{"formula": "m-zirconia", "case": "Au substituting for Zr (AuZr), charge 0, spin 1/2, about C1 symmetry, nucleus: Zr with 7 O at 2.05 to 2.29 Å, 2.12 Å from the atom with the most spin", "xc": "PBEsol on HSE06 geometries", "remark": "this charge is never the stable one; the isotropic part lacks core polarization", "⁹¹Zr anisotropic hyperfine coupling constant b (A∥ = a + 2b) [MHz]": 0.45}